According to HSE12s, SrIrCoB2 (I-4m2) has an elastic stiffness coefficient c44 of 33.61 GPa, a Poisson's ratio from the Hill-averaged bulk and shear moduli of 0.215, a polycrystalline longitudinal sound velocity of 5.057 km s⁻¹, a polycrystalline shear wave velocity of 3.046 km s⁻¹ and an elastic-constant Debye temperature TD of 405.2 K.
At the PBEsol level, BaAu2Sn2 (I4/mmm) shows a ΔEf of -0.61 eV per atom.
At the r2SCAN level, Ni2CuAl3 (Cmmm) (at 20 GPa) shows a lowest zone-center optical phonon frequency (negative if imaginary) of 106.0 cm⁻¹.
According to WC, BaLaPd2 (P4/mmm) has a lowest zone-center optical phonon frequency (negative if imaginary) of 49.25 cm⁻¹.
According to PBEsol, NaRb2TlF6 (R-3) has an orientationally averaged electronic relative permittivity εr,∞ of 2.308, a direction-averaged n(0) of 1.519 and a signed birefringence (nε − nω) of -0.004.
At the rVV10 level, SnGeSeTe (P21/m) (-1% uniaxial strain along [010]) (remark: without LO-TO splitting) shows a highest phonon wavenumber at q = 0 (without LO–TO splitting) of 189 cm⁻¹.
At the HSE06 level, Ba2SrCdS4 (P2/m) shows a theoretical energy gap of 2.85 eV.
At the rev-vdW-DF2 level, GaBNAs (P-6m2) (-3% biaxial strain in the (0001) plane) shows an E_strain of 50.49 meV/atom and an average in-plane normal stress (+ tensile, − compressive) of -17.79 GPa.
At the PET-MAD-S 1.6 (machine-learned potential) level, In3GaTeSe2S (Pm) shows a polycrystalline shear wave velocity of 1.774 km s⁻¹ and an elastic-constant Debye temperature TD of 194.2 K.
According to r2SCAN+D3(BJ), MgLa2VO6 (R-3) has a net magnetization of 0.10 Bohr magnetons per atom.
At the rMS-RPBEl level, SnPb3C2Ge2 (Pmm2) shows a theoretical energy gap of 0.00 eV.
According to r2SCAN+D3(BJ), Ga4TeS3 (P3m1) (biaxially strained by -2.25% in the (0001) plane, cell otherwise fixed) has a mean nearest-neighbour distance of 2.375 Å, a shortest Ga nearest-neighbour distance of 2.337 Å and a longest Ga–X distance (X = first-shell neighbor) of 2.550 Å.